Calculated properties

indium zinc oxide (amorphous, 1 In per 5 Zn), Zn atom (bonded to 4 O; 3.94 Å from the defect) at an O vacancy holding two H (charge +2; as one H on metal and a hydroxyl; the missing O was bonded to 2 In and 2 Zn; nearest metals Zn at 1.9 Å, Zn at 1.9 Å, In at 2.6 Å, In at 2.9 Å and Zn at 3.3 Å)
functional: HSE06 on r²SCAN geometries
remark: such values missed their lab check; a learned potential made the glass
quadrupole coupling C_Q of ⁶⁷Zn: 23.5 MHz